Q: What does r2SCAN+rVV10//rev-vdW-DF2 give for the reaction Mo(acac)3* + O* → Mo(acac)2* + CH3C(O)2CHC(CH3)O* on Mo(110) (acac: acetylacetonate) (remark: the same calculation in rev-vdW-DF2 missed its lab check; a much lower path may exist; only an estimate, as no saddle converged)?
A: The energy barrier measured from the isolated adsorbed reactants is 2.27 eV.

Q: What does PBEsol on r2SCAN geometries give for a substitutional Li impurity (Li_Ru) in ruthenium metal (Ru) (P63/mmc) (remark: not checked against measurements)?
A: The solution energy of Li relative to bulk Li is 1.16 eV.

Q: What does ωB97M-V//ωB97X-D3(BJ) give for the gas-phase dissociative electron attachment e⁻ + YCl2(OiPr) → YCl2⁻ + OiPr (remark: not checked against measurements)?
A: The thermochemical reaction threshold ΔE(0 K) is 3.55 eV.

Q: What does LDA give for wurtzite Al0.75Sc0.25N with Ga on 33.3% of the cation sites (stress-free, one quasi-random Al20Ga16Sc12N48 cell, single domain) (remark: not checked against measurements)?
A: The piezoelectric tensor element e33 is 1.97 C m⁻², the piezoelectric tensor element e31 is -0.67 C m⁻², the piezoelectric tensor element e15 is -0.31 C m⁻² and the effective thin-film piezoelectric coefficient e31,f is -1.67 C m⁻².

Task: estimate the r2SCAN-D4/SMD//B3LYP-D4 with no outer waters result for the aqueous equilibrium [MoO3(OH)]⁻ + HF ⇌ [MoO3F(H2O)]⁻ (remark: not checked against measurements, and ωB97M-V/SMD's mean absolute error on binding constants is 8.1 log units).
Answer: decimal logarithm of the equilibrium constant K at 25 °C 4.0

Q: What does rev-vdW-DF2 give for the elementary step cyclo[CCH(O)CH2CH2CCHCH2CH]* + O* -> cyclo[CCH(O)CH2CH2CCHCHCH]* + OH* on the Rh(211) surface (remark: this method missed its lab check)?
A: The energy barrier measured from the isolated adsorbed reactants is 1.42 eV.

Q: What does PBEsol (partly with r2SCAN force constants) + T-matrix and Boltzmann transport give for Pt on Al's site in alpha-Al2O3 (R-3c) (charge +1, no free-carrier scattering, 1e20 defects/cm³) (remark: the same calculation in r2SCAN missed its lab check on dopants that give free carriers; the defect's scattering is probably a little low)?
A: The average phonon-defect scattering rate at 2 THz due to force-constant changes only is 0.32 ns⁻¹, the average phonon-defect scattering rate at 3 THz due to force-constant changes only is 1.7 ns⁻¹, the average phonon-defect scattering rate at 4 THz due to force-constant changes only is 5.3 ns⁻¹, the average phonon-defect scattering rate at 6 THz due to force-constant changes only is 25 ns⁻¹, the average phonon-defect scattering rate at 8 THz due to force-constant changes only is 40 ns⁻¹ and the average phonon-defect scattering rate at 12 THz due to force-constant changes only is 96 ns⁻¹.

Q: What does rev-vdW-DF2 give for the decomposition of surface-bound HCO to surface-bound CO and hydrogen adatom on Ir(111) (remark: not checked against measurements)?
A: The energy of reaction with all species adsorbed separately is -1.07 eV.

Q: What does RPBE-D3//r2SCAN+rVV10 give for pyrrole adsorbed on amorphous SiO2 with 4.1 F per nm² (coverage 0.69 per nm², intact) (remark: not checked against measurements; one small patch, and a learned potential made the glass; the surface is metastable, as it has a lower form)?
A: The adsorbate binding energy E_b (more negative = stronger binding) is -0.45 eV.

Task: estimate the LDA result for polar orthorhombic (Pca21) ZrO2 (stress-free, uniform polarization reversal through the tetragonal structure) (remark: not checked against measurements).
Answer: polarization switching barrier 39.0 meV per formula unit

Q: What does ωB97M-V/C-PCM//B3LYP-D4 with no outer waters give for the aqueous equilibrium [Hg(H2O)6]²⁺ + SO4²⁻ ⇌ [Hg(SO4)(H2O)5] + H2O (ligand, in any protonation state: sulfate) (remark: the same calculation in ωB97M-V/SMD missed its lab check)?
A: The common logarithm of the equilibrium binding constant at 25 °C is 17.0.

Task: estimate the ωB97M-V//ωB97X-D3(BJ) result for the gas-phase DEA pathway of C6F12O with CF3CFC(O)CF2CF3⁻ as the ionic fragment and CF3 as the neutral fragment (parent molecule: perfluoro(2-methyl-3-pentanone)) (remark: not checked against measurements).
Answer: thermochemical reaction threshold ΔE(0 K) 0.10 eV

Task: estimate the PBEsol result for a Ge-on-Si substitution next to a Si monovacancy (Ge_Si–V_Si) in 3C-silicon carbide (in the lowest-lying minimum on its diffusion path) (remark: not checked against measurements).
Answer: defect relaxation volume for q = 0 -7.0 Å³

Q: What does r2SCAN-D4//ωB97X-D3(BJ) give for the gas-phase dissociative ionization e⁻ + IrO2I → IrOI⁺ + O + 2 e⁻ (remark: not checked against measurements; a ground state's spin is unsure)?
A: The thermochemical reaction threshold ΔE(0 K) is 14.59 eV.

Task: estimate the HSE06 ΔSCF on r2SCAN+rVV10 geometries result for a C atom (bonded to H, 2 C and Ru; C-C 1.42 to 1.43 Å, C-Ru 2.13 Å; one of 2 alike) of gaseous (benzene)(1,3-cyclohexadiene)ruthenium (Ru(C6H6)(chd)) (molecule in vacuo) (remark: its lab check passed, but lacked some of these elements).
Answer: C 1s core-electron binding energy (CEBE) relative to vacuum after calibration to a single measured line 289.72 eV and C 1s binding energy shift relative to C bonded to 4 H in gas-phase CH4 -1.12 eV

Q: What does HSE06 on r2SCAN geometries give for an O atom (bonded to 2 In and 1 Ga; 2.21 Å from the defect) at interstitial H (charge +1; as a hydroxyl; nearest metals In at 2.6 Å, In at 2.6 Å, Ga at 2.7 Å, In at 3.1 Å and Zn at 3.2 Å) in amorphous multicomponent oxide with In, Ga and Zn cations in a mole ratio of 10:1:1 (remark: such values missed their lab check; a learned potential made the glass)?
A: The C_Q(¹⁷O) is 3.96 MHz.

Task: estimate the r2SCAN result for amorphous In-Zn-O (In:Zn = 1:3) containing one interstitial N2 molecule (site next to a void, relaxing at q = 0 to an N2 molecule with one N–Zn bond of 2.27 Å and no metal bond on the other N, Fermi level at the CBM, referenced to gas-phase N2) (remark: a learned potential made the glass; not checked against measurements; without dispersion; one site in one model).
Answer: E^f (q = 0) 1.21 eV

Q: What does HSE06 on r2SCAN geometries give for an O atom (bonded to 1 In and 2 Ga; 2.74 Å from the defect) at an O vacancy (charge 0; the missing O was bonded to 2 In and 1 Ga; nearest metals Ga at 1.2 Å, In at 1.8 Å, In at 2.6 Å, Ga at 3.3 Å and Zn at 3.6 Å) in amorphous InGaZnO4 with a low mass density of 5.53 g cm⁻³ (remark: such values missed their lab check; a learned potential made the glass)?
A: The C_Q(¹⁷O) is 5.27 MHz.

Task: estimate the RPBE//r2SCAN+rVV10 result for the etch step (*N)2(*NH)SiH + HF(g) + H2O(g) → (*N)2(*NH)SiF + H2(g) + H2O(g) (HF replacing H, with H2O as the proton's relay) on (0001)-oriented β-Si3N4 covered by NH2 and NH species at respective areal densities of 6.0 and 6.0 per nm² (1.50 nm² surface cell) (remark: r2SCAN+rVV10 missed its lab check on barriers; a higher saddle may lie on the way).
Answer: activation energy E_a with respect to the adsorbed reactant state 1.97 eV, E(TS) − E(separated reactants) 1.39 eV and reverse barrier from the adsorbed products 2.82 eV

Q: What does r2SCAN+rVV10//rev-vdW-DF2 give for the decomposition of surface-bound AlHBr2 to surface-bound AlHBr and bromine adatom on W(110) (remark: the same calculation in rev-vdW-DF2 missed its lab check; the saddle is mainly another motion than the bond's breaking)?
A: The energy barrier for the surface reaction from the adsorbed initial state is 0.08 eV and the apparent activation energy relative to the gas-phase reactant is -3.29 eV.

Task: estimate the LAK with a full core hole on r2SCAN geometries result for an O atom (of a hydroxyl; neighbours Zn at 2.07 Å (which has 4 O), In at 2.22 Å (5 O); H at 0.998 Å; 1.0 Å from the defect) at interstitial H (charge +1; as a hydroxyl; nearest metals Zn at 2.5 Å, In at 2.6 Å, Ga at 2.7 Å, In at 2.8 Å and Zn at 2.9 Å) in amorphous multicomponent oxide with In, Ga and Zn cations in a mole ratio of 1:1:4 (1 eV broadening applied, energy calibrant: measured ZnO peak) (remark: such values missed their lab check; a learned potential made the glass).
Answer: O K-edge absorption onset at a cross section of 0.25 Mb 532.48 eV, centre of gravity of the oxygen K-edge X-ray absorption spectrum over 528–548 eV 539.38 eV, O K-edge XANES peak energy (peak 1 of 4) 535.0 eV, position of the 2nd of 4 oxygen K-edge absorption peaks 537.0 eV, E_peak (O K-edge absorption, peak 3 of 4) 539.4 eV and O K-edge XANES peak energy (peak 4 of 4) 545.5 eV

Task: estimate the ωB97M-V without VV10//ωB97X-D3(BJ) result for gaseous GeMe3F (name: fluorotrimethylgermane).
Answer: permanent electric dipole moment 2.70 D

Q: What does r2SCAN give for Cl migration by the interstitial mechanism in CuAu-I ordered InGaAs2 (P-4m2) (an ordered alloy, path: the lowest for long-range travel within one plane, charge +1) (remark: a rival form or path lies close; not checked against measurements)?
A: The minimum eigenvalue of ΔP_ij = P_ij(saddle) − ⟨P_ij(ground state)⟩, averaged over orientations, P being the elastic dipole tensor (positive for expansion) is -4.7 eV, the intermediate principal component of the activation elastic dipole, saddle point minus orientation-averaged ground state (positive if it expands the crystal) is -1.4 eV and the largest eigenvalue of ΔP_ij = P_ij(saddle) − ⟨P_ij(ground state)⟩ averaged over orientations (positive for lattice expansion) is 8.9 eV.

Q: What does r2SCAN-D4//PBE0-D3(BJ) give for the gas-phase reaction TiCl3(OSiH3) → TiCl3 + OSiH3 (remark: not checked against measurements)?
A: The bond dissociation enthalpy (BDE) at 298 K is 465.1 kJ/mol.